| crystal | symmetry | case | theory | result |
|---|---|---|---|---|
| Y₂Ir₄CoSi₃ | P-4m2, No. 115 | palladium-on-iridium substitution (Pd_Ir) (site 1 of 3), substituted fraction x = 1/16 | r2SCAN | a 4.081 Å; c 9.940 Å; doped-site bond distance d_avg, averaged over the 4 nearest neighbours 2.472 Å; atomic volume change ΔΩ/Ω0 0.163 % |
| Sn₆GeSi₉ | Cm, No. 8 | - | r2SCAN | a 7.196 Å; cell length b 4.155 Å; c 27.38 Å |
| Co2Ag | P-3m1 | - | r2SCAN | a 2.644 Å; c 12.93 Å; density ρ 9.581 g/cm3; average distance from each atom to its closest neighbor 2.479 Å; shortest interatomic distance 2.397 Å |
| La₂ScInO₆ | P2₁/c, No. 14 | tin-on-indium substitution (Sn_In), substituted fraction x = 1/4 | r2SCAN | a 8.219 Å; cell length b 5.713 Å; c 5.887 Å; doped-site bond distance d_avg, averaged over the 6 nearest neighbours 2.164 Å; atomic volume change ΔΩ/Ω0 0.855 % |